## RhSn4 (space group I4_1/acd), (001) slab, film 11.6 angstroms in thickness
PET-MAD-S 1.6 (machine-learned potential) results
surface formation energy: 0.58 J/m2